DFT results

a-SiO2 surface at a coverage of 4.1 OH/nm², band of the Si-O stretch of OH bonded to Si (mixed with the bend of OH bonded to Si; motion of the slab's own bonds; the lower in wavenumber of 2 such; one mode per cell) at the reacting site after the step O-H* + SiCl4 → O-SiCl3* + HCl, 1.5 nm² cell; PBEsol (remark: such values missed their lab check in r2SCAN+rVV10; one small patch, and a learned potential made the glass; another conformer than in r2SCAN+rVV10; the product may have lower forms); harmonic wavenumber 887 cm-1